[a collision-limit estimate on ωB97M-V//PBE0-D3(BJ)] gas-phase reaction TeMe(NMe2) → TeMe + NMe2 (remark: not checked against measurements; spin-orbit coupling is treated only roughly): log10 of an upper bound on the high-pressure rate constant in s⁻¹ (200 °C) = 0.6, log10 of an upper bound on the high-pressure rate constant in s⁻¹ (300 °C) = 3.8, log10 of an upper bound on the high-pressure rate constant in s⁻¹ (400 °C) = 6.0
[a collision-limit estimate on ωB97M-V//PBE0-D3(BJ)] the gas-phase reaction Ca(C5Me5)2 → Ca(C5Me5) + C5Me5 (remark: not checked against measurements): log10 of an upper bound on the high-pressure rate constant in s⁻¹ (200 °C) = -18.4, log10 of an upper bound on the high-pressure rate constant in s⁻¹ (300 °C) = -11.5, log10 of an upper bound on the high-pressure rate constant in s⁻¹ (400 °C) = -6.6